Computed values

PbAl₂TiO₆ (P4/mmm, #123) was studied in MACE-MPA-0 (machine-learned potential), where its elastic constant C44 equals 79.19 GPa, its Poisson's ratio (Hill average) equals 0.286, its longitudinal speed of sound in a polycrystal equals 6.597 km/s, its transverse speed of sound in a polycrystal equals 3.614 km/s and its elastic Debye temperature equals 549.8 K.

Within DFT-PBEsol, Ga₆Al₂P₇As (P3m1, #156) (+1.5% (0001) biaxial strain) is found to have a hole mass (harmonic mean over directions) of 0.305 m_e, an energy relative to the unstrained cell of 5.165 meV/atom and a mean in-plane stress, positive in tension of 2.747 GPa.